First-principles data

Crystal  Symmetry  Case  Functional  Remark  Result
Mn substituting for Mo at the coincidence interface of tetragonal MoSi2(110) with Ti-terminated TiN(111)  -  one solute atom per 0.71 nm², matched at 4:9 surface cells, rotated by 0.1°, TiN strained by 0.9% and 0.6%  DFT (r2SCAN)  not checked against measurements; an idealized interface, with no sites tried inside the TiN  ΔE_seg for the lowest-energy segregation site, bulk MoSi₂ substitutional reference (negative = attractive) -0.74 eV
CuAu-I ordered In₀.₅Ga₀.₅As  P-4m2, No. 115  Ru replacing Ga (Ru_Ga), In and Ga in alternate (001) planes (the real alloy is mostly random), charge +1, atom: As with 1 Ru at 2.37 Å, 1 Ga at 2.53 Å and 2 In at 2.67 Å, 2.4 Å from the defect  DFT (r2SCAN)  -  ground-state Bader charge of As -0.49 e; shift in the QTAIM atomic charge of As from its value in the defect-free crystal 0.20 e
monoclinic zirconia  -  pair made of Nb replacing Zr and Sc replacing Zr (Nb_Zr–Sc_Zr), charge +1, spin 1/2, about C1 symmetry, nucleus: O with 2 Zr at 2.18 to 2.26 Å and 1 Sc at 2.20 Å, with the most spin  PBEsol on HSE06 geometries  a lower, rearranged state exists  isotropic part of the ¹⁷O hyperfine tensor -19.3 MHz; axial component of the ¹⁷O hyperfine tensor, (A∥ − A_iso)/2 -77.8 MHz; e²qQ/h for ¹⁷O -8.45 MHz; spin density integrated over the atom's Voronoi cell 0.536 electrons
adsorbate-free Si(001)-(2×1) strained biaxially by +1.5% in the surface plane  -  reaction SiH2Cl2(g) → SiHCl2* + H* (dissociative adsorption) at the two atoms of one dimer (bare Si and bare Si), slab model with a 2.44 nm² lateral cell  transition-state theory on rev-vdW-DF2//r²SCAN+rVV10  r2SCAN+rVV10 missed its lab check on barriers  log k (base 10, s⁻¹) referenced to the adsorbed state, T = 400 °C 9.5; log k (base 10, s⁻¹) referenced to the adsorbed state, T = 600 °C 10.1